DFT results

When SrHfO$_3$ in its perovskite form (single-domain Pnma film, (110) epitaxy, isotropic in-plane strain +2%, pseudocubic b ≥ a, lattice vectors held fixed, 0 K) is calculated with GGA-PBEsol (remark: not checked against measurements), the min. principal dielectric constant (static) is 29.2, the middle principal value of the diagonalised static permittivity tensor is 32.8 and the max. principal static k-value is 44.4.
We ran B2GP-PLYP-D3(BJ)//ωB97X-D3(BJ) on the gas-phase dissociation AlHMeCl → AlHCl + CH3 (remark: not checked against measurements) and found that its bond dissociation energy D_0 is 3.45 eV.
When the clean GaN(10$\bar{1}$0) surface with an adsorbed Ir_5 cluster (unreacted with the surface) is calculated with GGA-PBEsol (remark: the same calculation in r2SCAN+rVV10 missed its lab check; a larger cell may hold a lower, longer shape), the energy of the heaped or upright form less the flat-lying form is -0.10 eV.
When one N atom replacing one O atom in amorphous In-Ga-Zn oxide (In:Ga:Zn atomic ratio 2:1:2) (O site coordinated by one Zn (1.88 Å), one Ga (2.07 Å) and two In (2.16, 2.34 Å) in the pristine host) is calculated with HSE06 (relaxed in HSE06) (remark: a learned potential made the glass; not checked against measurements, and a related check on crystals missed; one site in one model), the transition level ε(1+/0) measured down from the CBM is 0.66 eV, the transition level ε(0/1-) measured down from the CBM is 0.82 eV, the transition level ε(1+/1-) measured from the VBM is 1.59 eV, the transition level ε(1+/0) measured from the VBM is 1.67 eV and the transition level ε(0/1-) measured from the VBM is 1.52 eV.
When an O atom (bonded to 1 In, 1 Ga and 1 Zn at 1.84 to 2.10 Å) in low-density a-InGaZnO$_4$ (ρ = 5.53 g/cm³) (pristine structure from quench run 3) is calculated with r2SCAN with semicore states (remark: such values missed their lab check; a learned potential made the glass), the ¹⁷O quadrupolar coupling constant C_Q is 5.57 MHz.
When N$_2$/ε-TaN(10$\bar{1}$1) (N-terminated surface) is calculated with rev-vdW-DF2 (remark: this method missed its lab check), the binding energy to the surface (negative if bound) is -1.80 eV and the formation energy w.r.t. NH$_3$(g) + H$_2$(g) is -0.12 eV.
We ran optB88-vdW//r2SCAN+rVV10 on the reaction O-H* + Hf(OtBu)4 → O-Hf(OtBu)3* + tBuOH (Hf(OtBu)4 = tetrakis(tert-butoxo)hafnium) at a full inhibitor layer of aniline (bound by aniline + OH* → C6H6N* + H2O; 4.2 per nm²) on non-crystalline HfO$_2$ with 6.7 surface OH groups per square nanometer (slab cell with a surface area of 1.19 nm²) (remark: not checked against measurements; a surface atom is drawn up, over an unknown barrier; an unconfirmed saddle; crowded by its periodic images; one patch of a glass that a learned potential made) and found that its activation barrier from the adsorbed state is 2.28 eV.
When tetragonal (P42/nmc) Hf0.5Zr0.5O2 with Sc on 18.8% of the cation sites and compensating vacancies on 4.69% of the O sites (stress-free, one quasi-random Hf13Zr13Sc6O61 cell) is calculated with HSE (remark: the same calculation in r2SCAN+rVV10 missed its lab check; the tetragonal cell is distorted, and is tetragonal only on average; nearer to cubic than to tetragonal), the direction-averaged clamped-strain static permittivity is 32.5, the lowest eigenvalue of the clamped static dielectric tensor is 25.3, the ε$_2$^S (static, ε$_1$^S ≤ ε$_2$^S ≤ ε$_3$^S, principal values) is 28.1 and the largest principal static dielectric constant at fixed strain is 44.2.
When a C atom (in C9H9O3Ru; bonded to O and Ru, and to 3 Ru of the surface; one of 2 alike) of the adsorbed product of the step Ru(dmbd)(CO)3 → C9H9O3Ru* + H* (Ru(dmbd)(CO)3 dissociates at a C-H bond of one of the diene's methyls; dmbd = 2,3-dimethylbutadiene) on Ru(0001) with a quarter monolayer of atomic oxygen adsorbed at hcp hollows in a (2×2) arrangement (adsorbed at a surface density of 0.99 × 10¹⁴ per cm²) is calculated with PBEsol ΔSCF on r2SCAN+rVV10 geometries (remark: its lab check passed, but had no case like this; the product may have lower forms), the C 1s core-electron binding energy (CEBE) from E$_F$ on a scale anchored to one measured line is 285.69 eV.
We ran r2SCAN + Boltzmann transport with a constant mean free path on Cu$_2$LaSn$_2$ in P4/nmm, #129 (DFT-r2SCAN optimised crystal structure) (remark: not checked against measurements) and found that its Δρ$_⊥$/ρ$_0$ (orbital, averaged over three axes, Bλ = 100 T·nm) is 4.4 %, its Δρ$_⊥$/ρ$_0$ (orbital, averaged over three axes, Bλ = 1000 T·nm) is 73 %, its orbital Δρ/ρ (B ∥ I, three-axis average, Bℓ = 100 T nm) is 2.4 % and its orbital Δρ/ρ (B ∥ I, three-axis average, Bℓ = 1000 T nm) is 31 %.
When [Fe(OH)$_3$(H$_2$O)]⁻(aq) (distorted tetrahedral, quintet) is calculated with B3LYP-D4/C-PCM with no outer waters, the distance from the most positive H to its bonded O atom is 0.970 Å, the zero-point vibrational energy is 154.9 kJ/mol and the CN(Fe) is 4.
When the unimolecular decomposition of CH$_2$ClCH$_2$Cl(g) to CH$_2$ClCH$_2$(g) and Cl(g) (parent molecule: 1,2-dichloroethane) is calculated with B2GP-PLYP-D3(BJ)//ωB97X-D3(BJ) (remark: not checked against measurements), the bond dissociation energy D_0 is 3.45 eV.
We ran r2SCAN+rVV10 on TiO$_2$:Ge (rutile, 1 Ge_Ti in 8 f.u.) (P$\bar{1}$ phase in a (001) film, misfit strain u$_m$ = +2%, referred to ideal rutile axes a ≤ b) (remark: this method missed its lab check; functionals disagree on whether it's polar; r2SCAN+rVV10 missed a lab check of how strain shifts anatase's soft mode; undoped rutile TiO2 comes out much too soft) and found that its polar soft-mode frequency ω$_{SM}$ along a is 29 cm-1, its soft-mode frequency along the b axis is 29 cm-1, its soft TO mode frequency for E ∥ c is 98 cm-1, its soft-mode fraction of the ionic dielectric tensor component ε$_{ion}$,aa is 0.69, its ratio of the soft-mode dielectric strength to the ionic permittivity along b is 0.71 and its relative contribution of the soft mode to the lattice dielectric constant along c is 0.58.
When Si(CH$_3$)$_2$(OC(CH$_3$)(CHC(CH$_3$)(O)))(ads) on Mo(110) is calculated with rev-vdW-DF2, the maximum Si-C bond length within the adsorbate is 1.91 Å.
When heavily doped InGaZnO$_4$ (R3m) in which 3.1×10²¹ lutetium atoms per cm³ replace 25% of the indium atoms (non-SOC calculation, crystal with distinct Ga and Zn layers, ordered array of charge-neutral dopants, undoped lattice constants from r2SCAN) is calculated with HSE06 on r2SCAN geometries (remark: not checked against measurements), the VBM energy of the doped crystal relative to the pristine VBM, after alignment at the host cores is -0.020 eV, the band-unfolding weight of the VBM state is 99 %, the Lu share of the VB edge is 0.3 %, the CBM shift upon doping, with host-core alignment is 0.266 eV, the remaining spectral weight at the bottom of the conduction band is 96 % and the Lu character at the bottom of the conduction band is 2.7 %.
When a Cl atom (bonded to Al of the surface) of the adsorbed product of the step MoO2Cl2 → MoO2Cl* + Cl* on bare AlN(10-10) (coverage 1.08 per nm²) is calculated with r2SCAN+rVV10 (remark: the product may have lower forms), the length of the Cl-Al bond to the substrate is 2.17 Å and the vertical offset Δz from the highest non-H atom of the pre-adsorption surface is 2.1 Å.